Calculated properties

* hydroxylated α-Al2O3(1-102) surface with 4.1 terminal and 4.1 bridging OH groups per nm², band of the antisymmetric deformation of CH3 bonded to Si (6 modes per cell) at the reacting site after the step O-H* + SiMe3(NMe2) → O-SiMe3* + HNMe2, supercell cross-section 1.2 nm²: r2SCAN+rVV10 (remark: such values missed their lab check in r2SCAN+rVV10; the product may have lower forms) intensity-weighted mean harmonic frequency 1454 cm^-1, ω_harm (D in place of H) 1049 cm^-1
* zinc-blende Ge0.5Si0.5 (space group F-43m, No. 216), point defect Co_Si, ordered cell, neutral defect with 1 unpaired spin: r2SCAN (remark: rough, as its electronic state depends on the k-points) Co displacement from the ideal lattice site 0.02 angstrom
* gaseous W(CO)3(NH3), name: amminetricarbonyltungsten: binary-encounter-Bethe (BEB) theory on G0W0 levels//ωB97X-D3(BJ) (remark: not checked against measurements) peak value of the total electron ionisation cross-section Q_ion 20.6 Å², peak position of the electron-impact ionization cross section 76 eV
* ordered Ga0.5Al0.5Sb (space group P-4m2, No. 115), point defect Na_i, ordered alloy: r2SCAN+rVV10 with HSE06 band edges (remark: a lower state may be missing) highest stable charge q 1 e, lower end of the stable charge-state range 0.00 e
* wurtzite AlN(0001) capacitor with shorted RhAl(110) electrodes, 8 cation planes thick, CsCl-type RhAl strained to fit the film, abrupt single-domain model, polarized from bottom to top, with one N vacancy in the outermost layer at the top interface, one per 83 Å², neutral cell, planes counted from the interface that the polarization points away from: r2SCAN+rVV10 (remark: not checked against measurements; the electrode is strained by up to 6.4%) cation ⟨q_Bader⟩ in cation layer 1 2.39 e, cation ⟨q_Bader⟩ in cation layer 2 2.40 e, cation ⟨q_Bader⟩ in cation layer 3 2.40 e, cation ⟨q_Bader⟩ in cation layer 4 2.40 e, cation ⟨q_Bader⟩ in cation layer 5 2.40 e, cation ⟨q_Bader⟩ in cation layer 6 2.40 e
* Ru (space group P63/mmc), ordered alloy with Co on 1 of 16 Ru sites, neutral Ru15Co cell of symmetry P-6m2, in tension along [0001], other stresses relaxed: RPBE (remark: may be of another magnetic state) true tensile stress at 10% strain 35.3 GPa, true tensile stress at 12.5% strain 33.9 GPa
* bare (111)-oriented iridium surface, C atom (in CH3; bonded to 3 H, and to Ir of the surface) of the adsorbed product of the step OMe* → O* + CH3* (earlier: OMe is adsorbed alone), surface coverage 0.98 nm⁻²: PBEsol ΔSCF on r2SCAN+rVV10 geometries (remark: the product may have lower forms) BE(C 1s) relative to the Fermi edge with single-line experimental calibration 282.60 eV
* unsupported 6-cation-layer ZrO2 (111) slab cleaved from the monoclinic P21/c phase, no adsorbates, 1 Si_Zr per 49 Å² supercell, dopants in the outermost cation plane: PBEsol on r2SCAN+rVV10 geometries (remark: not checked against measurements) energy to dissolve Si, consuming low cristobalite and producing monoclinic ZrO2 0.400 eV per Si, change in vacuum-level offset upon doping (face nearer the dopants minus far face) 0.31 eV
* ordered In0.5Ga0.5As, recoiling As atom, zinc blende with CuAu ordering, recoil atom bonded to 2 Ga and 2 In, 144-atom cell, T = 0 K, recoil about 3° off [-1-1-1], 2° away from the closest nearest-neighbour bond direction, passing 0.1 Å from the In atom 2.6 Å ahead, one MD trajectory, recoil energy 11.9 eV: r2SCAN molecular dynamics ΔE_pot at 676.32 fs (relative to the pristine crystal) 7.24 eV
* (101) surface of α-cristobalite SiO2 with 4.9 Q³ silanols/nm², band of the Si-O stretch of OH bonded to Si (mixed with the motion of the slab's own bonds; one mode per cell) at the reacting site before the step O-HfCl3* + H → O-HfCl2* + HCl (earlier: HfCl4 binds at O-H and loses Cl as HCl), supercell cross-section 1.6 nm²: PBEsol (remark: not checked against measurements; rough, from few k-points) in-plane infrared intensity I_x + I_y per cell 22 km/mol
* sphalerite-type CdTe, point defect Nb_Cd, Δμ_i = 0 for all elements, relative to the elemental phases: rev-vdW-DF2 with HSE06 band edges (remark: not checked against measurements) energy of defect formation with the Fermi level at the gap centre 1.95 eV, favored charge state for the Fermi level at the gap center 1 e
* hydroxyl-covered wurtzite-type ZnO(0001) bearing 5.6 bridge-bonded OH groups per square nanometer, C atom (bonded to 3 H and N; one of 2 alike) of intact adsorbed HNMe2, surface coverage 0.92 nm⁻²: r2SCAN ΔSCF on r2SCAN+rVV10 geometries (remark: the slab has an unscreened polarization field; the slab's own field lowers the top's lines by roughly 0.2 eV against the substrate's; a bond of the surface opens) C 1s core-level binding energy (CLBE, from the surface's pre-adsorption vacuum level, aligned to one measured peak) 289.77 eV
* In-Ga-Zn oxide (amorphous, 10:1:1 metal atomic ratio), In atom (bonded to 5 O; 3.25 Å from the defect) at interstitial H (charge +1; as a hydroxyl; nearest metals In at 2.5 Å, In at 2.6 Å, In at 2.6 Å, In at 2.7 Å and In at 3.2 Å): HSE06 on r2SCAN geometries (remark: such values missed their lab check, which had only other elements; a learned potential made the glass) ¹¹⁵In NQCC (C_Q) 266 MHz
* B_C + H near the 4H-SiC/SiO2 interface (polar faces), 1.3 Å inside 4H-SiC from interface 1, SiO2/4H-SiC on the (0001) Si face: HSE06 (remark: one site in one model; its depth differs with its charge; this method missed its lab check) +1/0 CTL referenced to the 4H-SiC VBM 0.08 eV
* CH2 on Si-precovered (11.7 nm⁻²), Si-terminated NbSi2(10-12), cell cross-section 1.53 nm^2: rev-vdW-DF2 (remark: this method missed its lab check on clean surfaces; the layer has a lower arrangement that the search missed) ΔE_f [CH4(g)/H2(g) reference] 0.08 eV, adsorption energy difference from the bare surface (positive if weaker) -0.36 eV
* H2* → 2H* step on Rh(111) precovered with methylcyclopentadienyl (MeCp) at 2.5 per nm², cell cross-section 1.57 nm^2: r2SCAN+rVV10//rev-vdW-DF2 (remark: the same calculation in rev-vdW-DF2 missed its lab check on clean surfaces' barriers; no saddle, as the path falls straight to the products; the slab's lower magnetic state isn't used; the top lies below the separated reactants or products) E_max(proposed path) − E(separately adsorbed products) 0.82 eV
* the reaction SiBr3N(CH3)2* → SiBr2N(CH3)2* + Br* on Si-terminated Mo5Si3(110): optB88-vdW//rev-vdW-DF2 (remark: the same calculation in rev-vdW-DF2 missed its lab check) transition-state energy relative to the adsorbed reactant 0.37 eV, transition-state energy relative to the gas-phase reactant -0.45 eV
* initial complex formed between MoBr4 and N2H4 in the gas phase before protolytic cleavage to Mo(NH2NH)Br3 and HBr, S = 1: ωB97X-D3(BJ) entropy with respect to the infinitely separated reactants (298 K, 1 bar) -156.6 J/(mol K), Hirshfeld partial charge summed over the first reactant's atoms -0.19 e, fragment spin population of reactant 1 1.97
* polar orthorhombic Hf0.5Zr0.5O2 (space group 29) with cation-site Mg at 6.25% and compensating O vacancies on 3.12% of the O sublattice, film orientation (001), biaxial strain 0%, one Hf15Zr15Mg2O62 SQS, switching path: uniform, via tetragonal: r2SCAN+rVV10 (remark: the tetragonal structure is distorted) mean anion–cation relative displacement 0.496 angstrom, effective charge per anion over the polarization reversal path -1.98 e
* pseudomorphic Al0.25Ga0.75N on GaN(0001), Al atom (bonded to 3 N at 1.87 to 1.91 Å; 1.9 Å from the defect's centre; 1.0 Å into the Al0.25Ga0.75N from the interface at the N face (000-1) of GaN) at an N vacancy (charge 0; spin moment 1 μB; 1.6 Å into the Al0.25Ga0.75N from the interface at the N face (000-1) of GaN) in a stack: PBEsol ΔSCF on HSE06 geometries (remark: atoms' shifts narrowly missed their lab check; one small model of the interface; the alloy is an ordered stand-in; the mean of any spin-split line; includes a move of the unpaired electrons, which photoemission may not show; the frozen core made Al's shifts 12% off in test molecules) E_B(Al 2p, with defect) − E_B(Al 2p, same atom without defect) 0.03 eV
* amorphous In2O3, O atom (bonded to 4 In; 3.40 Å from the defect) at interstitial H (charge +1; as a hydroxyl; nearest metals In at 2.5 Å, In at 2.6 Å, In at 2.6 Å, In at 3.0 Å and In at 3.4 Å): r2SCAN (remark: such values missed their lab check; a learned potential made the glass) electric quadrupole coupling constant C_Q of the O-17 nucleus 5.46 MHz, electric field gradient asymmetry parameter 0.44
* orthorhombic Hf0.5Zr0.5O2 between W(001) electrodes with 6.0 more O per nm², W atom (bonded to 1 H at 1.86 Å and 10 W at 2.69 to 3.28 Å; bonded to the added H; 3.1 Å into the electrode from the electrode's outer plane that the polarization points towards) at interstitial H (3.1 Å into the electrode from the electrode's outer plane that the polarization points away from) in a stack: LAK ΔSCF on r2SCAN geometries (remark: atoms' shifts narrowly missed their lab check; one small model of the interface; the stack has a lower, rebuilt form) W 4f7/2 XPS peak position in binding energy (E_F = 0, calibrated to one measured peak) 31.19 eV, W 4f core-level shift (CLS) referenced to the mean binding energy within the electrode in the absence of the defect 0.15 eV
* SiHI2 adsorbed on Ni/Si-terminated NiSi(111) precovered with 1.9 dmap per nm², 1.54 nm² cell, dmap: 1-dimethylamino-2-propoxide: r2SCAN+rVV10//rev-vdW-DF2 (remark: the same calculation in rev-vdW-DF2 missed its lab check on clean surfaces; the layer has a lower arrangement that the search missed) E_f [HI(g)/SiH4(g)/H2(g) reference] -3.04 eV
* α-Ga2O3 (space group R-3c), Mn on Ga's site, charge +1, 3 unpaired electrons, no free-carrier scattering, 1e20 defects/cm³, 300 K, relaxation-time approximation: r2SCAN + T-matrix and Boltzmann transport (remark: this method missed its lab check on dopants that give free carriers; the defect's scattering is probably a little low; leaves out scattering by the defect's spin or reorientation) phonon frequency at 50% cumulative lattice thermal conductivity 2.6 THz, phonon mean-free-path threshold below which 50% of heat conduction occurs 68 nm
* P21/c monoclinic phase of HfO2 with La dopants on 6.25% of cation sites and Ta co-dopants on 6.25%, film constrained in plane to the (001) net of the polar phase, biaxially strained by -2%, own lowest-energy orientation, alloy modeled by one Hf28La2Ta2O64 SQS: r2SCAN+rVV10 CN_eff(La) 6.5, average length of bonds to La 2.323 angstrom, average length of bonds to Hf 2.109 angstrom, average length of bonds to Ta 2.024 angstrom
* subsurface interstitial Cl under the Si-terminated PtSi(011) surface, axes b < a < c, 1.3 Cl atoms/nm², most stable site 2.37 to 4.73 Å deep: RPBE on rescaled rev-vdW-DF2 geometries (remark: the same calculation in rev-vdW-DF2 missed its lab check on pure metals; metastable, as a structure with a displaced host atom lies lower) energy change on inserting one Cl atom into the solid from gaseous HCl with evolution of ½ H2 gas (negative if energy is released) 5.42 eV, energy relative to adsorbed Cl 6.68 eV
* AlN (space group P6_3mc, No. 186), recoiling Al atom, wurtzite lattice, 4 N nearest neighbours, simulation cell of 192 atoms at 0 K, initial velocity at roughly 3° to [000-1] and 69° to the direction towards a bonded neighbour, along a line passing 0.2 Å from the N atom 3.1 Å in front: r2SCAN molecular dynamics peak kinetic energy of the most energetic secondary recoil for a primary recoil of 11.9 eV 1.6 eV, peak kinetic energy of the most energetic secondary recoil for a primary recoil of 14.3 eV 2.4 eV, peak kinetic energy of the most energetic secondary recoil for a primary recoil of 17.2 eV 3.3 eV, peak kinetic energy of the most energetic secondary recoil for a primary recoil of 20.6 eV 4.7 eV, peak kinetic energy of the most energetic secondary recoil for a primary recoil of 24.8 eV 6.5 eV, peak kinetic energy of the most energetic secondary recoil for a primary recoil of 29.7 eV 8.7 eV
* In-Ga-Zn oxide (amorphous, 5:1:6 metal atomic ratio), In atom (bonded to 5 O at 2.09 to 2.29 Å), undefected host, quenched structure no. 6: HSE06 on r2SCAN geometries (remark: such values missed their lab check, which had only other elements; a learned potential made the glass) ¹¹⁵In NQCC (C_Q) 219 MHz
* In-Ga-Zn oxide (amorphous, 1:2:1 metal atomic ratio), O atom (bonded to 1 In and 2 Ga; 2.89 Å from the defect) at an O vacancy holding one H (charge +1; as H on metal; the missing O was bonded to 1 In, 1 Ga and 1 Zn; nearest metals Ga at 1.8 Å, Zn at 2.3 Å, In at 2.6 Å, Ga at 3.2 Å and Zn at 3.3 Å): r2SCAN (remark: such values missed their lab check; a learned potential made the glass) electric quadrupole coupling constant C_Q of the O-17 nucleus 6.11 MHz, electric field gradient asymmetry parameter 0.53
* monoclinic HfO2 (space group P21/c), Ca on Hf's site next to interstitial Cu, charge +2, spin 1/2, about C1 symmetry, nucleus: O with 3 Hf at 2.12 to 2.16 Å and 1 O at 2.30 Å, 2.3 Å from the atom with the most spin: r2SCAN on HSE06 geometries C_Q(¹⁷O) -6.73 MHz, spin density integrated over the atom's Voronoi cell 0.415 electrons
* amorphous indium-gallium oxide (1:1 In:Ga), O atom (bonded to 2 In and 1 Ga at 1.91 to 2.11 Å), undefected host, quenched structure no. 5: r2SCAN (remark: such values missed their lab check; a learned potential made the glass; the sign means little, as η is near 1) electric quadrupole coupling constant C_Q of the O-17 nucleus 4.15 MHz, electric field gradient asymmetry parameter 0.95
* gaseous Ni(EtCp), name: (ethylcyclopentadienyl)nickel: binary-encounter-Bethe (BEB) theory on G0W0 levels//ωB97X-D3(BJ) (remark: not checked against measurements) total electron ionization cross section at 50 eV 21.2 Å², total electron ionization cross section at 70 eV 22.6 Å², total electron ionization cross section at 100 eV 22.3 Å², total electron ionization cross section at 200 eV 18.5 Å², total electron ionization cross section at 500 eV 11.5 Å², total electron ionization cross section at 1000 eV 7.15 Å²